DFT results

Formula  Symmetry  System  Method  Remark  Result
ZrHfS3Te  P3m1  +1% biaxial strain in the (0001) plane, other dimensions held  rSCAN  -  density of states within about 0.2 eV of the Fermi level 0.205 states/eV per atom
CaPt$_2$ScTi  No. 119  -  vdW-DF  -  density of states within about 0.2 eV of the Fermi level 0.908 states/eV per atom
CuV$_3$  No. 65  under an applied pressure of 10 GPa  DFT (LDA)  -  density of states within about 0.2 eV of the Fermi level 0.830 states/eV per atom; mean Fermi velocity 3.551 10⁵ m/s
S$_5$SeTi$_3$  No. 8  -  r2SCAN+rVV10  -  density of states within about 0.2 eV of the Fermi level 0.095 states/eV per atom
D022 Pd$_3$V  -  strained +4.5% in shear between [100] and [001]  hybrid DFT (HSE06)  doubtful: the cell isn't fully relaxed  density of states within about 0.2 eV of the Fermi level 0.448 states/eV per atom; spin polarisation near the Fermi level -2.99 %; largest spin moment on one atom 1.993 μB; energy relative to the unstrained cell -34.30 meV/atom; shear stress 3.826 GPa
S$_5$Ta$_2$  No. 12  -  DFT (PBEsol)  -  density of states within about 0.2 eV of the Fermi level 0.046 states/eV per atom; shear modulus (Hill average) 15.05 GPa; Young's modulus (Hill average) 39.39 GPa; Poisson's ratio (Hill average) 0.308; longitudinal speed of sound in a polycrystal 3.577 km/s; transverse speed of sound in a polycrystal 1.883 km/s
GaNb  No. 63  -  DFT (r2SCAN)  -  density of states within about 0.2 eV of the Fermi level 0.250 states/eV per atom; mean Fermi velocity 4.347 10⁵ m/s; Drude plasma energy (mean over directions) 3.120 eV; resistivity times mean free path, ρλ (mean over directions) 27.43 10⁻¹⁶ Ω m²
rhombohedral praseodymium orthoaluminate  -  -  PBEsol+U  -  density of states within about 0.2 eV of the Fermi level 0.872 states/eV per atom; spin polarisation near the Fermi level 100 %; largest spin moment on one atom 1.962 μB